Computed values

Formula, Space group, expt., Theory, Result
Ag2CdGeTeSe3, No. 8, -, HSE06, calculated direct band gap 0.69 eV; calculated band gap with SOC 0.61 eV
BaCaO2, No. 62, -, HSE06, calculated direct band gap 4.27 eV; calculated band gap with SOC 4.26 eV
tilasite (CaMg(AsO4)F), -, -, HSE06, calculated direct band gap 6.32 eV
Na5BrCl4, No. 166, -, HSE06, calculated direct band gap 5.53 eV
AlTaO4, No. 13, "AlTaO4 (alumotantite, Pbcn): density = 7.47 g/cm³", HSE06, calculated direct band gap 5.61 eV; theoretical density 7.52 g/cm^3; energy above the convex hull of competing phases 21 meV atom⁻¹
CuGeAsS, R3m, -, HSE06, calculated direct band gap 0.34 eV; calculated band gap with SOC 0.34 eV; theoretical density 4.97 g/cm^3; energy above the convex hull of competing phases -32 meV atom⁻¹
Rb2HgSe2, No. 55, -, HSE06, calculated direct band gap 2.71 eV
LuRhO3 perovskite, -, "band gap = 2.2 eV (perovskite, approximate value)", HSE06, calculated direct band gap 2.79 eV
Zn2SiTe4, I-4, -, HSE06, calculated direct band gap 1.80 eV; calculated band gap with SOC 1.32 eV
HgAl2O4, No. 227, -, HSE06, calculated direct band gap 2.92 eV; calculated band gap with SOC 2.84 eV
In2TeSe4, No. 87, -, HSE06, calculated direct band gap 2.23 eV; calculated band gap with SOC 2.12 eV
MgHgO2, No. 166, -, HSE06, calculated direct band gap 3.67 eV; calculated band gap with SOC 3.08 eV
C6H6ON2S2, P21, -, HSE06, calculated direct band gap 2.67 eV
MgZn2S3, Cmc21, -, HSE06, calculated direct band gap 3.83 eV
SrIn2As2, No. 194, -, r2SCANh, calculated direct band gap 0.43 eV; theoretical density 5.48 g/cm^3; energy above the convex hull of competing phases -66 meV atom⁻¹
Ba3MgTa2O9, No. 164, -, HSE06, calculated direct band gap 5.06 eV
corundum-type Mg4Ta2O9, -, -, HSE06, calculated direct band gap 5.97 eV
orthorhombic Bi2WO6, No. 29, -, HSE06, calculated direct band gap 3.37 eV; calculated band gap with SOC 3.35 eV
LiCa3OsO6, No. 167, -, HSE06, calculated direct band gap 2.71 eV; calculated band gap with SOC 2.43 eV
Zn4TeSe2S, No. 121, -, HSE06, calculated direct band gap 2.33 eV; calculated band gap with SOC 2.19 eV; theoretical density 5.09 g/cm^3; energy above the convex hull of competing phases 22 meV atom⁻¹
ScIn3O6, No. 206, -, HSE06, calculated direct band gap 3.60 eV
BaLaCuSe3, No. 62, -, HSE06, calculated direct band gap 1.97 eV; calculated band gap with SOC 1.88 eV
Ba3HfTa4O15, No. 7, -, HSE06, calculated direct band gap 4.21 eV; calculated band gap with SOC 3.84 eV
YSeI, No. 59, -, HSE06, calculated direct band gap 3.06 eV